Crystal & Case & Functional & Remark & Result \\
\hline
BaZrO3 perovskite with 2 N on O sites and 1 oxygen vacancy per 8 f.u. & lowest-energy configuration found, zero stress, space group Pm & PBEsol & not checked against measurements; its symmetry isn't settled; a negative frequency is imaginary & minimum Γ-point optical phonon wavenumber (39-atom cell, without LO/TO splitting) -23 cm-1; Gamma-point frequency of the top optical branch (39-atom cell, nonanalytic term omitted) 928 cm-1 \\
perovskite CaTiO3 with 1 Sc for Ti and 1 Ta for Ti in 8 formula units & lowest arrangement found, stress-free, space group P1 & PBEsol & not checked against measurements & minimum Γ-point optical phonon wavenumber (40-atom cell, without LO/TO splitting) 81 cm-1 \\
rutile-phase TiO2 containing 1 Ga and 1 V in place of Ti atoms per 16 formula units & lowest-energy arrangement identified, zero stress, space group Cm (No. 8) & PBEsol & not checked against measurements & minimum Γ-point optical phonon wavenumber (48-atom cell, without LO/TO splitting) 48 cm-1; Gamma-point frequency of the top optical branch (48-atom cell, nonanalytic term omitted) 826 cm-1 \\
perovskite NaTaO3 & (110) film at -2% biaxial strain, space group Pnma & PBEsol & not checked against measurements & minimum Γ-point optical phonon wavenumber (20-atom cell, without LO/TO splitting) 53 cm-1; Gamma-point frequency of the top optical branch (20-atom cell, nonanalytic term omitted) 949 cm-1 \\
rutile TiO2 with 1 Be for Ti and 2 Sb for Ti in 16 formula units & lowest arrangement found, stress-free, space group P1 & PBEsol & not checked against measurements; the rutile cell is partly reconstructed; the rutile cell can't hold a distortion that may lower it & minimum Γ-point optical phonon wavenumber (48-atom cell, without LO/TO splitting) 61 cm-1; Gamma-point frequency of the top optical branch (48-atom cell, nonanalytic term omitted) 859 cm-1 \\
8-formula-unit CaTiO3 perovskite supercell with 4 Na substituted for Ca and 4 Nb for Ti & one special quasirandom structure, stress-free, space group P1 & PBEsol & not checked against measurements & minimum Γ-point optical phonon wavenumber (40-atom cell, without LO/TO splitting) 66 cm-1; Gamma-point frequency of the top optical branch (40-atom cell, nonanalytic term omitted) 862 cm-1 \\
K/Ta co-doped perovskite CaTiO3 (2 K_Ca + 2 Ta_Ti per 8 f.u.) & one quasi-random supercell, relaxed to zero stress, SG Cc & PBEsol & not checked against measurements & minimum Γ-point optical phonon wavenumber (40-atom cell, without LO/TO splitting) 79 cm-1; Gamma-point frequency of the top optical branch (40-atom cell, nonanalytic term omitted) 871 cm-1 \\
Ruddlesden-Popper Sr5Ti4O13 with 1 Sr replaced by K and 1 Ti replaced by Ta per 2 formula units & most stable configuration found, fully relaxed cell, C2 symmetry & PBEsol & not checked against measurements & minimum Γ-point optical phonon wavenumber (44-atom cell, without LO/TO splitting) 44 cm-1; Gamma-point frequency of the top optical branch (44-atom cell, nonanalytic term omitted) 845 cm-1 \\
SrTiO3 (perovskite, 8 f.u. cell, 4 Ca in place of Sr) & (111) thin film clamped to the SrRuO3 substrate lattice, modeled by one SQS in space group P1 & PBEsol & not checked against measurements & minimum Γ-point optical phonon wavenumber (40-atom cell, without LO/TO splitting) 40 cm-1; Gamma-point frequency of the top optical branch (40-atom cell, nonanalytic term omitted) 803 cm-1 \\